Simulation summary

tetragonal RhPd₈ in I4/mmm, neutral Rh-on-Pd antisite (Rh(Pd)) (next to 10 Pd and 2 Rh), 27-atom cell
functional: DFT (PBEsol)
DOS near EF (about ±0.4 eV): 1.750 states/eV per atom

Hf2W10Mo9C21 in P3, middle pair
functional: r2SCAN+SOC
DOS near EF (about ±0.4 eV): 0.297 states/eV per atom

HfZrNb2Si2 in I4mm, Al substituting for Si (next to 4 Hf, 4 Nb and 1 Zr), 1 in 10
functional: r2SCAN meta-GGA
DOS near EF (about ±0.4 eV): 0.506 states/eV per atom

tetragonal Sc₂AlSi₂ in P4/mbm
functional: HSE06 hybrid DFT
DOS near EF (about ±0.4 eV): 0.266 states/eV per atom

bcc elemental chromium, substitutional Sb atom (Sb(Cr)), 1 in 32
functional: r2SCAN+rVV10
DOS near EF (about ±0.4 eV): 0.643 states/eV per atom

tetragonal HfMnIr₂Co₂Al₂ in P4̄m2
functional: DFT (PBEsol)
DOS near EF (about ±0.4 eV): 0.308 states/eV per atom
spin polarization near EF: 43.89 %
highest spin magnetic moment among all atomic sites: 3.087 μB

Zr6CuBi2 in P31m, As substituting for Bi, 1 in 6
functional: r2SCAN meta-GGA
DOS near EF (about ±0.4 eV): 0.756 states/eV per atom

tetragonal Ti₅Se₄ in I4/m, substitutional Nb on the Ti site (Nb(Ti)) (7-fold site), 1 in 15
functional: r2SCAN meta-GGA
DOS near EF (about ±0.4 eV): 0.689 states/eV per atom

tetragonal MgRuCo₂C in P4/mmm
functional: BEEF-vdW
DOS near EF (about ±0.4 eV): 0.951 states/eV per atom
spin polarization near EF: -42.26 %
highest spin magnetic moment among all atomic sites: 0.879 μB

tetragonal BaCu₂InS₄ in I4̄2m, neutral Ba vacancy (V(Ba)), 32-atom cell
functional: r2SCAN+rVV10+SOC
remark: doubtful: the average over energy may be far from the value at the Fermi level itself, and can even change the other way
DOS near EF (about ±0.4 eV): 0.419 states/eV per atom

Pd2Ge in P31m, In substituting for Pd (11-fold site), 1 in 18
functional: rev-vdW-DF2
DOS near EF (about ±0.4 eV): 0.221 states/eV per atom

monoclinic Cu₂GeTe₃ (copper germanium telluride) in Cm, substitutional B on the Ge site (B(Ge)), 1 in 5
functional: optPBE-vdW
DOS near EF (about ±0.4 eV): 0.269 states/eV per atom

MgIn2Bi in P4/mmm
functional: r2SCAN+SOC
remark: doubtful
DOS near EF (about ±0.4 eV): 0.417 states/eV per atom

rhombohedral NaRuBi₂O₆ in R3
functional: BLYP
DOS near EF (about ±0.4 eV): 0.497 states/eV per atom

trigonal Nb₂VCN₂ in P3m1, neutral vanadium vacancy (Vac(V)) (next to 3 C and 3 N), 48-atom cell
functional: HSE06 hybrid DFT
DOS near EF (about ±0.4 eV): 0.285 states/eV per atom

orthorhombic YHf₂N₃ in Immm, neutral N vacancy (V(N)) (site 1 of 2), 30-atom cell
functional: HSE06 hybrid DFT
DOS near EF (about ±0.4 eV): 0.221 states/eV per atom